Task: estimate the RPBE on rescaled r²SCAN geometries result for one B atom captured by the N monovacancy in tungsten mononitride (Pm-3m) (B in 6-fold W coordination) (remark: not checked against measurements; a site further from the vacancy may bind it more).
Answer: ZPE-uncorrected E_bind(B_i–vacancy) with attraction taken as positive -0.01 eV and energy released when the vacancy captures an interstitial B atom (positive if exothermic, with r²SCAN zero-point correction) -0.01 eV

Task: estimate the r²SCAN+rVV10 on rescaled r²SCAN geometries result for B trapped at a vacancy of Al in Ta2AlC (P63/mmc) (B next to 4 Al and 6 Ta) (remark: not checked against measurements; the lowest interstitial has a host atom off its site, which may take a high barrier to reach; in the undisturbed crystal it would dissolve less, bind to vacancies more strongly and perhaps move faster).
Answer: ZPE-uncorrected E_bind(B_i–vacancy) with attraction taken as positive 1.37 eV and energy released when the vacancy captures an interstitial B atom (positive if exothermic, with r²SCAN zero-point correction) 1.45 eV